DFT results

* Ag3SbTe4 (space group #12), Po dopant on a Te site (Po_Te) (next to 4 Ag and 2 Sb), 1 in every 12 substituted: r2SCAN meta-GGA density of states within about 0.4 eV of the Fermi level 0.410 states/eV per atom
* BaZnCl4 (space group #60), (001) facet, 3.4 Å thick film: vdW-DF2 (remark: doubtful: it includes the strain energy of another functional's geometry) surface energy 0.29 J/m²
* SnGeC4Si2 (space group #82): GFN1-xTB (tight binding) elastic Debye temperature 673.8 K
* NiB4 (space group #166), (11-20) facet, 8.7 Å thick film: HSE06 hybrid DFT density of states within about 0.2 eV of the Fermi level 0.138 states/eV per atom
* rutile GeO2 (space group P42/mnm), Rh substituting for Ge, 1 in 8: DD-RSH-CAM (remark: doubtful: differences from other cells or methods may come from unequal k-meshes, smearings or other settings) largest spin moment on one atom 0.717 μB
* Zr4Zn2O (space group #2): r2SCAN meta-GGA computed band gap 0.00 eV
* Ti2AlN (space group #160), vanadium dopant on a Ti site (site 2 of 2), 1 in every 14 substituted: r2SCAN meta-GGA lattice constant a 2.955 Å, lattice constant c 20.54 Å, mean distance from the doped site to its 3 nearest neighbours 2.053 Å, change in volume per atom -1.020 %
* SrNi4SbAs2 (space group #123): HSE06 hybrid DFT density of states within about 0.4 eV of the Fermi level 0.525 states/eV per atom
* TaNb4Se2S2 (space group #12): DFT (PBEsol) (remark: without LO-TO splitting) highest zone-center phonon 362 cm⁻¹
* Cr3Co (space group #223): DFT (PBEsol) volume 11.0 Å³ per atom
* CaMg5Y4 (space group #123): r2SCAN+D3(BJ) volume 27.8 Å³ per atom
* Sr2MgZn (space group R3m), (11-20) surface, 4.7 Å film: HSE06 hybrid DFT computed band gap 0.00 eV
* Hf6FeNi (space group I4/mmm), (100) surface, 11.2 Å film: DFT (PBEsol) density of states within about 0.2 eV of the Fermi level 1.002 states/eV per atom
* La4YCu5 (space group #123): PET-OMat-S (machine-learned potential) lowest optical phonon at the zone centre (negative if imaginary) 30.78 cm⁻¹
* Pt2Ni3CuAl6 (space group Amm2): DFT (PBEsol) density of states within about 0.4 eV of the Fermi level 0.324 states/eV per atom
* SrCu2In5 (space group #12): r2SCAN meta-GGA lattice constant a 11.57 Å, lattice constant b 7.798 Å, lattice constant c 4.391 Å, density 7.135 g/cm³, mean distance to the nearest neighbour 2.728 Å, β of the conventional cell 112.1 °
* Sc3Mn2PdGe3 (space group #38), (010) facet, 11.3 Å thick film: HSE03 (remark: not the ground state) magnetic moment 0.94 μB per atom
* Nb2Ti3C5 (space group #12): HSE06 hybrid DFT density of states within about 0.2 eV of the Fermi level 0.219 states/eV per atom
* LaRh2O6 (space group #162): DFT (PBEsol) density of states within about 0.4 eV of the Fermi level 0.678 states/eV per atom, spin polarisation near the Fermi level -16.14 %, largest spin moment on one atom 0.713 μB
* CaAl2SiO6 (space group #9): HSE06 hybrid DFT lattice constant a 9.649 Å, lattice constant b 8.637 Å, lattice constant c 5.271 Å
* YZnPS (space group #166): rVV10 formation energy -1.23 eV per atom
* Sm3SbO3 (space group #12), (001) facet, 10.5 Å thick film: DFT (PBEsol) work function 3.26 eV
* Zr3TiN4 (space group #139), P dopant on a N site (P_N) (next to 1 Ti and 5 Zr), 1 in every 16 substituted: r2SCAN meta-GGA density of states within about 0.4 eV of the Fermi level 0.406 states/eV per atom
* In4SiGeS10 (space group #1): r2SCAN meta-GGA energy of mixing from In2GeS5 and In2SiS5 in the P1 structure 0.100 meV/atom